DFT results

Q: What does DFT (r2SCAN) give for Sc at the (10-11)[1-210] symmetric tilt grain boundary in hcp Ru (substituting on the most compressed Ru site, one solute atom per 0.66 nm²) (remark: this method missed its lab check)?
A: The E_seg relative to a substitutional site in bulk Ru (negative if bound) is 0.11 eV.